First-principles data

Q: What does HSE12s give for MnPtNi4 (space group Cmmm)?
A: The V/N is 13.5 Å^3/atom.

Task: estimate the B3LYP result for MgCd3Hg2S6 (space group No. 156).
Answer: V/N 26.3 Å^3/atom

Task: estimate the LDA result for InAsO4 (indium(III) arsenate) (space group No. 65).
Answer: V/N 10.7 Å^3/atom

Q: What does r²SCAN+SOC give for In5Sb3Se3 (space group No. 25)?
A: The V/N is 34.3 Å^3/atom.